DFT results

At the MACE-MPA-0 (machine-learned potential) level, Zn10S2TeSe7 (space group P1) (closely spaced dopants) (remark: doubtful: the cell, or its vacuum, may be too small for this result) shows a pair interaction energy (negative = attractive) of -0.018 eV.

According to PBEsol, Rb2K4Tl2SeCl7 (space group P1) (pair in the middle configuration) has a pair interaction energy (negative = attractive) of -1.276 eV.

At the r2SCAN level, Ca2In4O7N (space group P1) (pair in the middle configuration) (remark: doubtful: it includes the strain energy of another functional's geometry) shows a pair interaction energy (negative = attractive) of 0.067 eV.

At the BEEF-vdW level, HfZr5Al6 (space group C2/m) (middle pair) (remark: doubtful: it includes the strain energy of another functional's geometry) shows a pair interaction energy (negative = attractive) of -0.005 eV.

At the PET-OMat-S (machine-learned potential) level, Cu6As2PS7 (space group Pm) (dopants far apart) shows a pair interaction energy (negative = attractive) of -0.040 eV.

According to LDA, MgAg5Bi2Se8 (space group P1) (closely spaced dopants) (remark: doubtful: it includes the strain energy of another functional's geometry) has a pair interaction energy (negative = attractive) of -0.054 eV.

According to SOGGA, Hf4Zn5GaAl6 (space group Fmmm) (pair in the middle configuration) (remark: doubtful: it includes the strain energy of another functional's geometry) has a pair interaction energy (negative = attractive) of 0.002 eV.

According to r2SCAN, Mg2Ag2Ga2Se5I (space group Cm) (middle pair) (remark: doubtful) has a pair interaction energy (negative = attractive) of -0.380 eV.

According to r2SCAN, Cu4Zn2Si2TeSe7 (space group Cc) (pair in the middle configuration) has a pair interaction energy (negative = attractive) of -0.052 eV.

At the HSE12s level, La8Sb2Se5S (space group Cm) (far pair) (remark: doubtful: it includes the strain energy of another functional's geometry) shows a pair interaction energy (negative = attractive) of 0.036 eV.

According to PBEsol, Pd8ON15 (space group P1) (dopants far apart) (remark: doubtful) has a pair interaction energy (negative = attractive) of -0.015 eV.

According to HSE06, Ba7ZrCa4Au4 (space group Imm2) (dopants far apart) (remark: doubtful: it includes the strain energy of another functional's geometry) has a pair interaction energy (negative = attractive) of -0.135 eV.

At the MACE-MPA-0 (machine-learned potential) level, K4Sc2In2PO7 (space group Cm) (close pair) shows a pair interaction energy (negative = attractive) of -1.347 eV.

At the LDA level, Rh6Sn6SbS5 (space group P1) (closely spaced dopants) (remark: doubtful: it includes the strain energy of another functional's geometry) shows a pair interaction energy (negative = attractive) of -0.265 eV.

According to HISS, Ta9MoNb2C6 (space group Cm) (closely spaced dopants) (remark: doubtful: it includes the strain energy of another functional's geometry) has a pair interaction energy (negative = attractive) of 0.085 eV.

At the PET-OMat-S (machine-learned potential) level, Ga2Al10SiAs5Sb6 (space group Cm) (closely spaced dopants) (remark: doubtful: the cells may differ in a second way, such as a distortion that only some of them made, so their differences needn't come from the stated change) shows a pair interaction energy (negative = attractive) of 0.173 eV.